Within r2SCAN+rVV10, the ligand transfer F* + Al(C2H5)3 → C2H5* + AlF(C2H5)2, which hands C2H5 to a top Al atom (originally bonded to 4 F and 2 O) on amorphous AlOF (1.39 nm² cell) (remark: one site of one small amorphous model; the saddle may be that of another motion; the starting site has a lower form) is found to have a zero-point correction to the activation barrier (from the adsorbed state) of 0.03 eV and a zero-point correction to the transition-state energy (relative to the separated reactants) of 0.06 eV.
the gas-phase dissociative electron attachment e⁻ + CrO2H(NMe2) → CrO2(NMe2)⁻ + H was studied in r2SCAN-D4//ωB97X-D3(BJ) (remark: not checked against measurements; the double hybrid and the other functionals disagree), where its thermochemical threshold energy at 0 K equals 0.89 eV.